First-principles data

DFT (PBE) predicts that SnSi9 (space group I-4) has a lowest optical phonon at the zone centre (negative if imaginary) of 122.0 cm⁻¹, a mean electronic relative permittivity of 14.06 and a long-wavelength refractive index (mean over directions) of 3.749.
DFT (PBE) gives NbRu (space group P4/mmm) (+0.5% uniaxial strain along [110]) a lowest optical phonon at the zone centre (negative if imaginary) of 132.3 cm⁻¹.
Stillinger-Weber (force field) gives monoclinic Zn5Hg3S8 (space group Pm) a lowest optical phonon at the zone centre (negative if imaginary) of 45.47 cm⁻¹.
PET-MAD-S 1.6 (machine-learned potential) predicts that Ag2MgGeS4 (space group I-4) has a lowest optical phonon at the zone centre (negative if imaginary) of 34.23 cm⁻¹.
MACE-MPA-0 (machine-learned potential) predicts that cubic Zr2BaSrO6 (space group Fm-3m) has a lowest optical phonon at the zone centre (negative if imaginary) of -139.8 cm⁻¹.
MACE-MPA-0 (machine-learned potential) predicts that wurtzite InSb has a lowest optical phonon at the zone centre (negative if imaginary) of 35.35 cm⁻¹.
PET-OMat-S (machine-learned potential) predicts that WMo (space group Cmmm) (-2% biaxial strain in the (100) plane) has a lowest optical phonon at the zone centre (negative if imaginary) of 138.0 cm⁻¹.
DFT (PBEsol) gives rhombohedral Al2YLaO6 (space group R32) a lowest optical phonon at the zone centre (negative if imaginary) of -88.88 cm⁻¹, a mean electronic relative permittivity of 4.527, a long-wavelength refractive index (mean over directions) of 2.128 and a birefringence (extraordinary less ordinary index) of -0.036.